First-principles data

We ran r2SCAN on a Ga atom (bonded to 4 O; 2.87 Å from the defect) at interstitial H (charge +1; as a hydroxyl; nearest metals Ga at 2.4 Å, In at 2.6 Å, Zn at 2.7 Å, Ga at 2.9 Å and Zn at 3.4 Å) in low-density amorphous InGaZnO4 (5.24 g/cm³) (remark: not checked against measurements; a learned potential made the glass; without the cell's charged background, about 0.2 eV higher per unit of positive charge; with the core hole its sign may differ) and found that its initial-state Ga 1s binding-energy shift (relative to its element's mean in the defect-free film) is 0.23 eV and its initial-state Ga 1s binding-energy shift (relative to the same atom without the defect) is 0.20 eV. We ran PBEsol on S diffusion along the Σ13 (431)[-111] symmetric tilt grain boundary in fcc Cu (remark: the same calculation in r2SCAN missed its lab check) and found that its energy of the substitutional S above the most stable state of S there is 0.00 eV, its energy of the pair of substitutional S and a vacancy on Cu sites above the most stable state of S there is 0.18 eV and its energy of the S interstitial or interstitialcy above the most stable state of S there is 0.27 eV. We ran RPBE//r²SCAN+rVV10 on the reaction SiH2Br2(g) → SiH2Br* + Br* (dissociative adsorption; SiH2Br goes to the Ge rest atom and Br to the Ge adatom) at an adatom and the nearest rest atom (bare Ge and bare Ge) on unpassivated Ge(111)-2×2 surface with germanium adatoms (slab model with a 1.66 nm² lateral cell) (remark: not checked against measurements) and found that its adsorption energy before reaction (negative if bound) is 0.25 eV and its reaction energy (from the separated reactants to the product) is -0.50 eV. We ran r2SCAN on Te at a substitutional site (Te_C) in diamond (C) (q = +1, spin S = 1/2) and found that its on-site force constant of Te (softest direction) is 44.8 eV/Å², its on-site force constant of Te (intermediate direction) is 57.8 eV/Å² and its on-site force constant of Te (stiffest direction) is 58.7 eV/Å². When a complex of H at an interstitial site and a vanadium dopant on a Si site in 4H-SiC (4H polytype, charge -2, spin 1, on the quasi-cubic site of Si, about Cs symmetry, nucleus: C with 3 Si at 1.82 to 1.84 Å and 1 V at 2.07 Å, 2.07 Å from the atom with the most spin) is calculated with DD-PBE0 on HSE06 geometries, the isotropic ¹³C hyperfine coupling a is -11.7 MHz, the axial ¹³C hyperfine coupling b (A∥ = a + 2b) is 0.36 MHz and the net spin on the atom (in its Voronoi cell) is 0.001 electrons. We ran r2SCAN on a freestanding 2 nm (101) film of tetragonal Al3Zr (I4/mmm) (D0_23, 41 layers, both faces aluminum-terminated, cutting plane 0.49 Å above the next aluminum layer) and found that its density of states at the Fermi level is 0.424 states/(eV atom). When the etch step (*O)2SiF2 + H2O(g) → (*O)SiF2(OH) + *OH (H2O breaking the Si-O back bond; once the site has reacted with 1 HF) on amorphous SiO2 surface with 1.4 free OH/nm² (1.45 nm² slab cell, reaction at the Si with starting bonds of 1.58 and 1.58 Å to F and 1.59 and 1.61 Å to O, of which the 1.61 Å one is cleaved) is calculated with transition-state theory on HSE06-D3(BJ)//r²SCAN+rVV10 (remark: r2SCAN+rVV10 missed its lab check on barriers; one patch of a glass that a learned potential made; one site of one small amorphous model; the surface is metastable, as it has a lower form), the log10 of the rate of crossing the barrier in s⁻¹ (from the gas at 1 Torr, per free site, 25 °C) is -11.9, the log10 of the rate of crossing the barrier in s⁻¹ (from the gas at 1 Torr, per free site, 250 °C) is -6.1, the log10 of the rate of crossing the barrier in s⁻¹ (from the gas at 1 Torr, per free site, 600 °C) is -2.9, the log10 of the rate constant of crossing the barrier in s⁻¹ (from the adsorbed state, 25 °C) is -7.3, the log10 of the rate constant of crossing the barrier in s⁻¹ (from the adsorbed state, 250 °C) is 1.0 and the log10 of the rate constant of crossing the barrier in s⁻¹ (from the adsorbed state, 600 °C) is 5.3. When an Ag dopant on a Ba site (Ag_Ba) in tetragonal perovskite BaTiO3 is calculated with HSE06 (remark: the perfect host is probably unstable at 0 K), the distance from the Ag atom to its nearest neighbour, O (charge +1) is 1.98 Å, the displacement of the Ag atom from the lattice site (charge +1) is 1.41 Å, the distance from the Ag atom to its nearest neighbour, O (charge -1) is 2.63 Å and the displacement of the Ag atom from the lattice site (charge -1) is 0.26 Å.